Computed values

a mean-field microkinetic model on RPBE//rev-vdW-DF2 (worse than guessing on published processes) gives thermal ALD of Ru on Ru(0001) from Ru(acac)2(CO)2, then AlH3(N(CH3)3) (doses: 10 Pa for 2 s then 100 Pa for 10 s, with 5 s purges, acac: acetylacetonate) (remark: this model missed its lab check; the model has no sink for the precursor's carbon, so any that stays limits growth; no growth of Ru, with solid AlN favoured; that may be false, as this functional puts deposition too far uphill; the co-reactant alone keeps depositing its own metal) a net growth per cycle (GPC) of Ru at 100 °C of 0.00 atoms/nm².